DFT results

Crystal; Symmetry; System; Theory; Remark; Result
gaseous SiCl2(NH2)2; -; name: diaminodichlorosilane; PBE0-D3(BJ)//ωB97X-D3(BJ); not checked against measurements; "VIE 9.95 eV; adiabatic ionization potential 9.19 eV"
reaction chain-C6* → CCCCC* + C* on Co/Si-terminated CoSi(100); -; chain-C6: a chain of bare carbon atoms; r²SCAN+rVV10//rev-vdW-DF2; "the same calculation in rev-vdW-DF2 missed its lab check; the barrier may be far too high, as the path may not begin at the reactant's lowest pose; the slab's lower magnetic state isn't used"; activation energy from the adsorbed reactant 1.44 eV
hydrogenated amorphous SiC with 42 atomic percent hydrogen (simulated as Si40C44H60); -; reaction Si-Si + HCl → Si-Cl + H-Si of one molecule with one Si-Si bond, at one 2.28 Å bond picked for a low transition state, with the attacked Si bonded to 2 C and 2 Si, and the leaving Si to 3 C and 1 Si at angles of 103°, 112° and 117° to the bond; r²SCAN on r²SCAN+rVV10 geometries; "barely checked against measurements; the glass is a bond-switching model; other bonds change too; probably about 0.2 eV too low, to judge by coupled cluster on molecules"; "TS energy (relative to the isolated molecule and bare glass) 1.44 eV; reaction barrier measured from the molecule's most stable state beside the bond 0.98 eV"
amorphous 1:1:2 indium-gallium-zinc oxide; -; "In atom (bonded to 5 O; 2.85 Å from the defect) at interstitial H (charge -1; as a hydroxyl; nearest metals In at 2.5 Å, In at 2.6 Å, Zn at 2.6 Å, Zn at 2.8 Å and In at 2.9 Å)"; DFT-r2SCAN; "not checked against measurements; a learned potential made the glass; metals trap two of the electrons, and in HSE06 such forms are almost never as stable as charge +1; without the cell's charged background, about 0.2 eV higher per unit of positive charge; with the core hole its sign may differ"; "initial-state ΔBE(In 1s) vs. the In mean in the defect-free film 0.17 eV; In 1s binding energy shift in the initial-state approximation, relative to the same atom without the defect 0.10 eV"
WF6 adsorbed on amorphous InGaZnO4 with 6.9 OH per nm²; -; coverage 0.86 per nm², intact; RPBE-D3//r²SCAN+rVV10; "not checked against measurements; one small patch, and a learned potential made the glass; the surface is metastable, as it has a lower form; a bond of the surface opens"; adsorption energy E_ads (negative = exothermic) -1.35 eV
H abstraction from adsorbed cyclo[CH2CH2CH2CH2CHCH] giving adsorbed cyclo[CH2CH2CH2CHCHCH] and adsorbed H on Si-terminated C54-TiSi2(111); -; -; optB88-vdW//rev-vdW-DF2; not checked against measurements; ΔE of reaction with adsorbates at infinite separation 0.40 eV
Ga on Te's site in free-standing monolayer GaTe; -; -; DFT-HSE06; such values missed their lab check; "trap level E_t − E_v (+/0) 0.27 eV; trap depth E_c − E_t (+/0) 1.91 eV; charge-state transition energy E(+1/0) on the absolute vacuum scale -5.46 eV; trap level E_t − E_v (0/−) 1.04 eV; trap depth E_c − E_t (0/−) 1.14 eV; charge-state transition energy E(0/-1) on the absolute vacuum scale -4.69 eV"
Ru(acac)2 adsorbed on Al-terminated RuAl(100); -; acac: acetylacetonate; RPBE//rev-vdW-DF2; the same calculation in rev-vdW-DF2 missed its lab check; energy of formation from Ru(s), CH4(g), H2O(g) and H2(g) 10.35 eV
pristine β-Si3N4(0001); -; Si atom (bonded to 4 Cl, and to N of the surface) of intact adsorbed SiCl4, coverage 0.67 per nm²; r²SCAN ΔSCF on r²SCAN+rVV10 geometries; "not checked against measurements; the surface is metastable, as it has a lower form; at best metastable, as a reacted form is lower; less sure, as electrons probably drifted into a level that the hole pulls down"; "Si 2p3/2 binding energy shift relative to Si bonded to 4 Cl in gas-phase SiCl4 -0.38 eV; core-hole screening part of the Si 2p3/2 CLS relative to Si coordinated to 4 Cl in an isolated SiCl4 molecule -1.92 eV"
the 180° domain wall on (110) in tetragonal PbTiO3; -; held at its room-temperature lattice; DFT-PBEsol; not checked against measurements; "domain wall energy 156.4 mJ/m²; domain-wall motion barrier per unit wall area 70.4 mJ/m²; polarization change across the domain wall 183.8 μC/cm2"
gas-phase abstraction Ir(EtCp)(chd) + OH → Ir(cyclo[CH2CHCHCHCHCH])(EtCp) + H2O; -; chd: 1,3-cyclohexadiene; r²SCAN-D4//ωB97X-D3(BJ); the same calculation in ωB97M-V missed its lab check on transition metals' reaction enthalpies; enthalpy of reaction at 298 K -125.3 kJ/mol
substitutional N at the S site in a freestanding 2H-MoS2 monolayer under a compressive biaxial strain of 2%; -; -; rev-vdW-DF2; -; stable defect charge q (E_F = midgap) -1 e
amorphous indium-zinc oxide (1:1 In:Zn); -; "O atom (bonded to 1 In and 3 Zn; 3.38 Å from the defect) at an O vacancy (charge +2; the missing O was bonded to 3 In; nearest metals In at 1.9 Å, In at 2.1 Å, In at 2.6 Å, Zn at 2.9 Å and Zn at 3.3 Å)"; LAK on r²SCAN geometries; "such values missed their lab check; a learned potential made the glass"; C_Q(¹⁷O) -2.03 MHz
As in place of one Si atom 4.2 Å below the Si-terminated MnP-type RhSi(011) surface; -; axes b < a < c; BEEF-vdW on rescaled rev-vdW-DF2 geometries; the same calculation in rev-vdW-DF2 missed its lab check on pure metals; ΔE_sub (As from AsH3(g) − 3/2 H2(g), Si to Si(s)) 0.04 eV
the gas-phase reaction Ge(iPr-amd)2 + H2O → Ge(OH)(iPr-amd) + HiPr-amd; -; iPr-amd: N,N'-diisopropylacetamidinato; transition-state theory on ωB97M(2)//PBE0-D3(BJ); "not checked against measurements; the reactants first form a complex; the barrier from the reactants' complex may be much higher"; "log10 of the reaction frequency per molecule (s⁻¹) in 100 Pa of co-reactant at 200 °C 1.7; log10 of the reaction frequency per molecule (s⁻¹) in 100 Pa of co-reactant at 300 °C 1.8; log10 of the reaction frequency per molecule (s⁻¹) in 100 Pa of co-reactant at 400 °C 1.8"
wurtzite GaN co-doped with Mg (6.25% of cation sites) and Mo (2.08% of cation sites); -; stress-free, one quasi-random Ga44Mg3MoN48 cell, single domain; DFT (LDA); not checked against measurements; "e33 0.91 C/m²; e31 -0.48 C/m²; e15 -0.31 C/m²; e31,eff of a substrate-clamped thin film -0.73 C/m²"
the gas-phase dissociation MeNHNH2 → NHMe + NH2; -; parent molecule: methylhydrazine; B2GP-PLYP-D3(BJ)//ωB97X-D3(BJ); not checked against measurements; bond dissociation energy at 0 K 2.58 eV
monoclinic ZrO2; -; point defect Pt_i; DFT-HSE06; "a lower state may be missing; spin-orbit coupling matters here, and is left out; less sure for a partly filled d or f shell; the host's gap may be too narrow; this method missed its lab check"; "trap level E_t − E_v (2+/0) 3.45 eV; trap depth E_c − E_t (2+/0) 1.82 eV"
single Co adatom on Co(0001) at −1.5% biaxial strain; -; -; RPBE; the same calculation in r2SCAN+rVV10 missed its lab check on metal adatoms; adatom binding energy relative to the free atom (negative = bound) -3.326 eV
SiC; P63mc, hexagonal; 4H polytype, in tension along [2-1-13], other stresses relaxed; DFT-PBEsol; the same calculation in r2SCAN missed its lab check; ideal strength in tension (first peak of the true stress vs. strain curve) 49.8 GPa
h-BN; -; point defect Mo_i; G0W0@r²SCAN + r²SCAN+rVV10 relaxation energies; "a lower state may be missing; less sure for a partly filled d or f shell; the host's gap may be too narrow; not converged with the cell's size; not checked against measurements"; trap level E_t − E_v (+/0) 3.10 eV
ordered In0.75Al0.25As; P-43m, cubic; point defect W_i, an ordered alloy; DD-RSH-CAM; "a lower state may be missing; this method missed its lab check"; "highest thermodynamically stable charge state 3 e; lowest stable charge state 0.00 e"
gaseous Sn(allyl)Cl3; -; name: (allyl)trichlorotin; PBE0-D3(BJ)//ωB97X-D3(BJ); not checked against measurements; "VIE 9.51 eV; adiabatic IE with rearrangement upon ionization 8.91 eV; EA_vert 0.58 eV; electron affinity (adiabatic, anion in loosely held pieces) 2.06 eV"
Cl_O in amorphous In-Ga oxide (In:Ga = 3:1); -; at an O site originally bonded to Ga at 1.97 Å, In at 2.12 Å, In at 2.19 Å, In at 2.32 Å; DD-PBE0; "a learned potential made the glass; not checked against measurements; one site in one model"; O-vacancy filling reaction energy vs. ½Cl2 (q_empty = +2, q_filled = +1, E_F at CBM, favorable below zero) -0.77 eV
clean Si(100)-p(2×2) with buckled dimers vs. amorphous SiO2 with 4.1 OH/nm²; -; initial uptake of AsH3 with no inhibitor, precursor at 10 Pa; transition-state theory on rev-vdW-DF2//r²SCAN+rVV10 (no better than guessing on published processes); "this method missed its lab check on sticking probabilities; first steps on ideal surfaces, not a film's selectivity; one patch of a glass that a learned potential made; the limits are for a further step that takes 1 s or no time; the slab has a lower form; this approach missed its lab check on selectivity"; "lower limit of the log10 uptake rate ratio (bare Si/SiO2) at 400 °C 14.4; lower limit of the log10 uptake rate ratio (bare Si/SiO2) at 500 °C 10.8; lower limit of the log10 uptake rate ratio (bare Si/SiO2) at 600 °C 8.1; upper bound of log₁₀ of the uptake rate on bare silicon relative to SiO2 at 400 °C 18.9; upper bound of log₁₀ of the uptake rate on bare silicon relative to SiO2 at 500 °C 16.7; upper bound of log₁₀ of the uptake rate on bare silicon relative to SiO2 at 600 °C 14.9"
dissociation of HfH2F2⁻ into HfH2F and F⁻ in the gas phase; -; -; ωB97M-V//ωB97X-D3(BJ); "not checked against measurements; a structure keeps a stray imaginary mode"; energy of dissociation at 0 K 4.23 eV
Cu at the Σ11 (332)[1-10] STGB in bcc Mo; -; one solute atom per 0.93 nm²; DFT-r2SCAN; this method missed its lab check; ΔE_seg for the most stable segregation site, bulk Mo substitutional reference (negative = attractive) -1.10 eV
the gas-phase dissociative ionization e⁻ + Sb(SiMe3) → Sb + SiMe3⁺ + 2 e⁻; -; -; r²SCAN-D4//ωB97X-D3(BJ); not checked against measurements; thermodynamic threshold (T = 0 K) 8.55 eV
CF3COOH adsorbed on the amorphous SiO2 surface carrying 4.1 OH per square nanometre; -; coverage 0.69 per nm², intact; r²SCAN+rVV10; "one small patch, and a learned potential made the glass; the surface is metastable, as it has a lower form"; "minimum H···O distance of the O–H···O hydrogen bonds donated by the adsorbate 1.70 angstrom; largest change in C-O bond length on adsorption -0.026 angstrom; largest change in O-H bond length on adsorption 0.026 angstrom; largest change in C-F bond length on adsorption -0.013 angstrom"
amorphous In-Ga oxide (In:Ga = 2:1); -; metal atom (of those within 4 Å) whose 1s level changes most at an O vacancy (charge +2); DFT-r2SCAN; "such values missed their lab check; a learned potential made the glass; some sites aren't minima in HSE06; some sites include a lasting rearrangement of the glass"; "absolute ⁷¹Ga C_Q (mean of 4 sites where that metal is Ga) 19.4 MHz; magnitude of the weakest ⁷¹Ga NMR quadrupolar coupling C_Q among 4 such Ga sites 9.0 MHz; upper end of the range of unsigned ⁷¹Ga quadrupole couplings C_Q at 4 such gallium sites 30.8 MHz; ⁷¹Ga NMR C_Q magnitude spread (1σ, 4 sites where that atom is Ga) 11.0 MHz"
the gas-phase insertion SiH3CH3 + SiH2 → CH3SiH2SiH3; -; -; ωB97X-D3(BJ); -; "Si–H bond distance (reacting bond, first reactant) 1.49 angstrom; Si–H Mayer bond order in the first reactant (reacting bond) 0.95; Hirshfeld atomic charge on silicon in reactant 1 0.31 e"
monoclinic Ga2O3; -; point defect Mo_Ga, charge +3, on the Ga site with 4 O at 1.84 to 1.87 Å, atom: Ga with 6 O at 1.88 to 2.34 Å, 3.6 Å from the defect; HSE06 ΔSCF on r²SCAN geometries; such values missed their lab check, which had only other elements; "gallium 2p core-electron binding energy minus its value at the same site in the defect-free lattice 1.12 eV; Ga 2p XPS chemical shift vs. the mean of all gallium sites in the defect-free crystal 1.08 eV"